Computed values

According to r²SCAN on r²SCAN+rVV10 geometries, a vacuum-separated ZrO2 (111) slab containing 2 cation planes and constructed from the non-centrosymmetric orthorhombic structure (space group Pca2_1) (c as polar axis, both surfaces F-substituted, each with 4 × (2 F for one O) per 46 Å², P+ and P− faces as cut) (remark: not checked against measurements) has an energy of the crystal that it was cut from relative to the bulk monoclinic (P21/c) phase of 50.0 meV per cation.
According to one-shot HSE06 on r²SCAN+rVV10 orbitals and geometries, a free-standing (001) film of 2 cation layers cut from polar orthorhombic (Pca21) HfO2 (polar axis c, with 1 × (F⁻ added on the positive face and O replaced by F on the negative face) per 26 Å² cell, faces named by its polarization as cut) (remark: not checked against measurements) has an energy of the crystal that it was cut from relative to the bulk monoclinic (P21/c) phase of 71.9 meV per cation.
At the LDA on r²SCAN+rVV10 geometries level, a vacuum-separated Hf0.5Zr0.5O2 (111) slab containing 5 cation planes and constructed from the non-centrosymmetric orthorhombic structure (space group Pca2_1) (polar axis: c, ordering: alternate Hf/Zr planes, surface substitution: O → NH, count on each face: 4 per 45 Å² cell) (remark: not checked against measurements) shows an energy of the crystal that it was cut from relative to the bulk monoclinic (P21/c) phase of 43.3 meV per cation.